Computed values

ZrMoN2 [P-3m1]
functional: PBEsol
formation energy per atom: -1.0 eV atom⁻¹

niobium tungsten oxide (NbWO₅) [Amm2, No. 38]
functional: SevenNet-l3i5 (machine-learned potential)
atomic volume: 14 Å^3/atom

brookite TiO₂, +3% biaxial strain in the (100) plane, other dimensions held
functional: GFN1-xTB (tight binding)
lowest ω_opt(Γ) (< 0 if imaginary): 73.19 1/cm

perovskite KNiF₃, +1.2% uniaxial strain along [110]
functional: PBEsol+U
magnetic moment: 0.0 μB per atom

K₂TeCl₆ [Fm3̄m, No. 225]
functional: LDA
incompressibility: 24 GPa

GeSi₂S₆ [C222, No. 21]
functional: PBE
ρ: 2.111 g/cc
mean distance to the closest neighbouring atom: 2.170 angstrom
cell length a: 6.520 angstrom
b: 11.09 angstrom
unit-cell parameter c: 6.991 angstrom
S-site bond length averaged over the 2 nearest neighbours: 2.198 angstrom

In₄O₄TeSe [Cmmm, No. 65]
functional: SevenNet-l3i5 (machine-learned potential)
lowest ω_opt(Γ) (< 0 if imaginary): -89.34 1/cm

ordered Si₁.₅Ge₀.₅C [P3m1, No. 156], at 20 GPa
functional: GFN1-xTB (tight binding)
atomic volume: 13 Å^3/atom

lutetium boride (LuB₄) [P4/mbm, No. 127], on the lattice of YB4
functional: r²SCAN
mean distance to the closest neighbouring atom: 1.902 angstrom
Lu-site bond length averaged over the 18 nearest neighbours: 2.820 angstrom

W
functional: PBE
incompressibility: 306 GPa
experiment: bulk modulus = 314 GPa (bcc)

HfZrSe2Te2, sheet, +6% uniaxial strain along a shortest lattice vector, other dimensions held
functional: PBE
electron affinity (EA): 5.0 eV

hafnium tantalum carbide (HfTa₂C₃) [P2₁/m, No. 11]
functional: optB88-vdW
density of states N(E) averaged over approximately EF ± 0.4 eV: 0.276 states/eV per atom

indium selenide (In₆Se₇) [P2₁/m, No. 11]
functional: PET-OMAD-S (machine-learned potential)
formation energy per atom: -0.5 eV atom⁻¹

magnesium nickel carbide (MgNiC) [P6₂22, No. 180]
functional: PBE
largest atomic spin magnetic moment: 0.000 Bohr magnetons

yttrium indium nitride (YInN₂) [P3̄m1, No. 164]
functional: PW91
hole conductivity effective mass (directional harmonic mean): 0.454 m0

Ba-Sn compound BaSn₅ [P6/mmm, No. 191]
functional: MACE-MPA-0 (machine-learned potential)
formation energy per atom: -0.3 eV atom⁻¹